Simulation summary

## AlGa2N2P [Imm2]
MACE-MPA-0 (machine-learned potential) results
shear modulus (Hill average): 56.32 GPa
Young's modulus (Hill average): 143.3 GPa
Poisson's ratio (Hill average): 0.272
Vickers hardness (empirical estimate): 8.504 GPa
longitudinal speed of sound in a polycrystal: 6.363 km/s
transverse speed of sound in a polycrystal: 3.560 km/s

## CaAg5Si [P4/mmm]
optB88-vdW results
density of states within about 0.2 eV of the Fermi level: 0.332 states/eV per atom